First-principles data

Crystal, Symmetry, Functional, Volume [Å³ per atom]
MgAl2HfO6, R3, MACE-MPA-0 (machine-learned potential), 10